Calculated properties

SrSi4O9 in C2 by HSE06 -> average of the 7 shortest interatomic distances from the Sr site 2.584 angstrom